Simulation summary

triclinic Sr16MoSi7O32 [P1, triclinic]
functional: DFT-PBEsol
shear modulus: 40 GPa
Young's modulus: 104 GPa